* bilayer of WSiGeN4 (N-Si-N-W-N-Ge-N from the bottom) in AbBcBbA CaAbAaC stacking, stacking sequence read from the bottom up, capital letters denote anions: DFT-LDA (remark: not checked against measurements) ΔE relative to AbBcBbA BcCaCcB stacking -6.61 meV per unit cell, spacing of the atomic planes bounding the van der Waals gap 2.893 Å, change in electrostatic potential from the bottom vacuum to the top vacuum -1146.9 mV, interlayer shear mode (SM) frequency for rigid layers 15.5 1/cm, interlayer breathing mode frequency in the rigid-layer approximation 22.8 1/cm
* parallel bilayer of MoSi2N4 in AbBcBbA AbBcBbA stacking, biaxial strain ε = +2%, site order: bottom to top, uppercase = anion: rev-vdW-DF2 (remark: not checked against measurements) ΔE relative to AbBcBbA BcCaCcB stacking 64.13 meV per unit cell, spacing of the atomic planes bounding the van der Waals gap 3.517 Å